| Crystal | Symmetry | Functional | Field gradient Vzz (Ca) [×10²¹ V/m²] | Field gradient Vzz (Rh) [×10²¹ V/m²] | Field gradient's asymmetry (Rh) | Field gradient Vzz (B) [×10²¹ V/m²] |
|---|---|---|---|---|---|---|
| Ca2Rh6B | Fm-3m | r2SCAN | 0.00 | -6.03 | 0.00 | 0.00 |